Simulation summary

Within HSE06, As2Ga4PSb [I-4] is found to have an excess enthalpy over a mechanical mixture of I-42m Ga4P3Sb and I-42m Ga4As3Sb of 4.583 meV/atom and a directionally averaged hole effective mass (harmonic mean) of 0.142 m0.